the Hf2 N5 Ti2 Zr1(110) surface (I4/mmm) (4.4 Å film) was studied in PW91 (remark: doubtful: it includes the strain energy of another functional's geometry), where its γ_surf equals 1.45 J m-2.
The (001) surface of MoPt2-type VPt2 (Immm) (12.6 Å film) was studied in MEAM (force field), where its γ_surf equals 2.91 J m-2.